DFT results

When Sb substituting for Si at the (113) twin boundary in C54 TiSi2 (substituting on the most compressed Si site, one solute atom per 0.72 nm², with a the shortest axis and c the longest) is calculated with r2SCAN meta-GGA (remark: not checked against measurements), the segregation energy relative to a substitutional site in bulk TiSi2 (negative = favorable segregation) is 0.53 eV.